DFT results

Formula; Space group; Case; Theory; Remark; Result
gas-phase reaction TaCl4(NHtBu) → TaCl4 + NHtBu; -; -; a collision-limit estimate on r2SCAN-D4//PBE0-D3(BJ); not checked against measurements; "log10 of an upper bound on the high-pressure rate constant in s⁻¹ at 200 °C -15.0; log10 of an upper bound on the high-pressure rate constant in s⁻¹ at 300 °C -8.9; log10 of an upper bound on the high-pressure rate constant in s⁻¹ at 400 °C -4.7"
H2SO4-facilitated water attack on cluster-modeled SiO2 (Si(OH)3-OSi(OH)3) with Si-O bond rupture in an aqueous medium; -; extra explicit H2O: 3, etchant: 1 mol/L, preassociated, mechanism: associative; PBE0-D3(BJ)/SMD//B3LYP-D4; this method missed its lab check; "G(reactant complex) − G(separated reactants) at 25 °C -3.1 kJ mol⁻¹; ΔG for forming the first intermediate, an adduct, from the separate reactants at 25 °C 54.9 kJ mol⁻¹; relative Gibbs energy of TS2 (hydrogen transfer, 25 °C, separated reactants as zero) 73.2 kJ mol⁻¹; ΔG(separated reactants → adduct Int2) at 25 °C 73.0 kJ mol⁻¹; Gibbs free energy of TS3 (Si-O bond cleavage and H transfer) relative to the separated reactants at 25 °C 72.9 kJ mol⁻¹; G(product complex) − G(separated reactants) at 25 °C 28.5 kJ mol⁻¹"
the gas-phase dissociation GaCl3(PH3)⁻ (in loosely held pieces) → GaCl2(PH3) + Cl⁻; -; -; ωB97M-V//ωB97X-D3(BJ); not checked against measurements; E_diss at 0 K 2.20 eV
Si40C44H60 model of a-SiC:H at 42 at% H; -; one Ar atom; PBE0-D3(BJ) on r2SCAN+rVV10 geometries; "not checked against measurements; the glass is a bond-switching model; in some cells the top is approximate, as no saddle converged"; "median permeation barrier over 5 cells (highest point on the lowest-barrier path through the glass, relative to the free gas) 2.12 eV; migration barrier from the lowest-energy site to the highest saddle point on the most favorable path through the glass, median across 5 simulation cells 1.87 eV"
GaN (space group P63mc) with 2.08% Ge occupancy of the N sites (9.2×10²⁰ Ge atoms per cm³); -; periodic dopants in the neutral charge state, lattice vectors of the r2SCAN-relaxed undoped host, spin-orbit effects omitted; TASK on r2SCAN geometries; "not checked against measurements; the valence band edge is ill-defined"; "calculated mean energy of the minority-spin Ge p level in the gap (above the valence band edge) 1.06 eV; calculated bottom of the minority-spin Ge p level in the gap (above the valence band edge) 0.83 eV; calculated top of the minority-spin Ge p level in the gap (above the valence band edge) 1.22 eV; filling of the minority-spin Ge p level in the gap 67 %; share on Ge of the minority-spin Ge p level in the gap 30 %"
homogeneous gas reaction in which WF6 and SiH(CH3)3 swap ligands to yield WHF5 and SiF(CH3)3; -; -; transition-state theory with Eckart tunneling on r2SCAN-D4//ωB97X-D3(BJ); "not checked against measurements; part of the path wasn't followed, so the barrier may be higher"; "log₁₀ of the second-order rate constant (cm³ molecule⁻¹ s⁻¹) in the infinite-pressure limit at 100 °C -25.4; log₁₀ of the second-order rate constant (cm³ molecule⁻¹ s⁻¹) in the infinite-pressure limit at 200 °C -23.1; log₁₀ of the second-order rate constant (cm³ molecule⁻¹ s⁻¹) in the infinite-pressure limit at 300 °C -21.5; log₁₀ of the second-order rate constant (cm³ molecule⁻¹ s⁻¹) in the infinite-pressure limit at 400 °C -20.4"
gaseous WF5(OtBu); -; name: (tert-butoxo)pentafluorotungsten; binary-encounter-Bethe (BEB) theory on Hartree-Fock orbitals with an ωB97M-V threshold; "not checked against measurements; Hartree-Fock's electronic state may differ from DFT's"; "total ionization cross section at an incident electron energy of 100 eV 18.2 Å²; total ionization cross section at an incident electron energy of 200 eV 16.1 Å²; total ionization cross section at an incident electron energy of 500 eV 10.3 Å²; total ionization cross section at an incident electron energy of 1000 eV 6.48 Å²"
reaction Sc(MeCp)* + H* → Sc* + MeCpH* on Al/Sc-terminated Al3Sc(111); -; MeCpH: 1-methylcyclopentadiene; harmonic transition-state theory on r2SCAN+rVV10//rev-vdW-DF2; "the same calculation in rev-vdW-DF2 missed its lab check on barriers; only an estimate, as no saddle converged"; "base-10 logarithm of the per-site forward rate constant in s⁻¹ at 200 °C and unit coverages -20.4; base-10 logarithm of the per-site forward rate constant in s⁻¹ at 300 °C and unit coverages -14.8; base-10 logarithm of the per-site forward rate constant in s⁻¹ at 400 °C and unit coverages -10.9; base-10 logarithm of the per-site reverse rate constant in s⁻¹ at 300 °C and unit coverages 7.0"
clean (0001)-oriented α-Al2O3 surface; -; "C atom (bonded to 3 H and Si; one of 6 alike) of intact adsorbed SiMe3(NHSiMe3), adsorption density 0.73 nm⁻²"; r2SCAN ΔSCF on r2SCAN+rVV10 geometries; its lab check passed, but had no case like this; EB(C 1s) (adsorbate-free surface E_vac = 0, calibrated to one experimental line) 289.26 eV
an O vacancy near the interface of amorphous HfO2 on amorphous InGaZn4O7; -; 6.6 Å into the amorphous InGaZn4O7 from interface 2, at a site bonded to 1 Ga + 1 In + 2 Zn; DFT-HSE06; "one site in one model; one charge is only metastable; the glass itself may hold the carrier; a lower structure may be missing; this method missed its lab check; includes rebonding"; mass-weighted distortion ΔQ (+2/0) 20.9 amu^½ Å
Au3In; Pmmn; top-surface normal (100), J in the surface plane, J ⊥ [001], single crystal, p = 0, b > a setting; r2SCAN + a Boltzmann size-effect model; "not checked against measurements; its bulk resistivity comes from a calculation that missed its lab check"; "thin-film resistivity at 295 K and 5 nm thickness 20.1 μΩ·cm; thin-film resistivity at 295 K and 10 nm thickness 16.5 μΩ·cm; thin-film resistivity at 295 K and 20 nm thickness 14.3 μΩ·cm"
wet-etch step in which aqueous F⁻ breaks the Sc-O bond of the Sc2O3 cluster model Sc(OH)2(H2O)-OSc(OH)2(H2O); -; 3 additional explicit waters, etchant concentration 1 mol L⁻¹, via initial coordination of the entering ligand to the metal, not the lowest route located; ωB97M-V/SMD//B3LYP-D4; "this method missed its lab check; the metal has fewer neighbors than in many solids, so may react far more easily than its film; the metal may hold too few waters; ωB97M-V's barriers on metals are below measured ones; forms with a further bridge, which can be much lower, were left out"; largest free energy barrier at 25 °C measured from the reactants or any preceding minimum 52.0 kJ mol⁻¹